{"compound": "La4Ni2O9", "space_group": "P42/nnm", "method": "r2SCAN+U", "calculated energy gap [eV]": 0.0}
{"compound": "Mg4NbRh4Ga (0 1 0)", "space_group": "Cmmm", "system": "sites: 2", "method": "the study of adsorption in the RPA (on RPBE's orbitals and structures)", "RPA site-preference energy of CO (top minus best other site) [eV]": 0.11}
{"compound": "CuMg8Hg6MoTe16", "space_group": "Cm", "method": "r2SCAN+rVV10", "remark": "the magnetic order is undecided", "maximum local moment m_max [Bohr magnetons]": 2.16, "net magnetization [T]": 0.03, "absolute value of the spin polarization at EF [%]": 100, "ferromagnetic stabilization energy relative to the lowest competing magnetic order [meV per magnetic atom]": 2}
{"compound": "Cs2Ge2SiO7", "space_group": "P-1", "method": "HSE", "calculated energy gap [eV]": 4.8}